Crystal & Symmetry & System & Functional & Result \\
\hline
Bi₀.₇₅Sc₀.₂₅VO₄ & I4₁/amd & randomly mixed alloy & DFT-HSE06 & Eg to the CB edge at Γ 4.04 eV \\
Y₀.₃₇₅La₀.₆₂₅VO₄ & I4₁/amd & randomly mixed alloy & DFT-HSE06 & conduction band edge near k = (0, 0, 0.19) relative to the VBM 4.66 eV \\
Al3.778In0.222C3 & R-3m & random alloy & DFT-HSE06 & bandgap to the lowest conduction state at the zone-edge wave vector (0, 0.5, 1) 2.17 eV \\
Al₀.₈₈₉Ga₀.₁₁₁Sb & F-43m & randomly mixed alloy & DFT-HSE06 & bandgap Eg (VBM → CB at L) 1.80 eV; conduction band edge near k = (0.39, 0.39, 0.39) relative to the VBM 1.90 eV \\
Ba₂Sn₀.₂₂₂Zr₀.₇₇₈O₄ & I4/mmm & randomly mixed alloy & DFT-HSE06 & Eg to the CB edge at Γ 4.96 eV \\
Ga0.889Al0.111Sb & F-43m & random alloy & DFT-HSE06 & bandgap Eg (VBM → CB at L) 1.12 eV; conduction band edge near k = (0.39, 0.39, 0.39) relative to the VBM 1.18 eV; conduction band edge near k = (0.89, 0, 0) relative to the VBM 1.42 eV \\
Bi1.75As0.25S3 & Pnma & random alloy & DFT-HSE06 & conduction band edge near k = (0, 0.26, 0) relative to the VBM 2.20 eV; bandgap to the lowest conduction state at the zone-edge wave vector (0.5, 0, 0.5) 2.25 eV \\
Nb₀.₂₅V₁.₇₅O₅ & C2/c & randomly mixed alloy & DFT-HSE06 & conduction band edge near k = (0.75, 0, −0.37) relative to the VBM 2.85 eV; bandgap to the lowest conduction state at the zone-edge wave vector (1, 0, 0) 2.86 eV; bandgap to the lowest conduction state at the zone-edge wave vector (0.5, 0.5, 0) 3.20 eV \\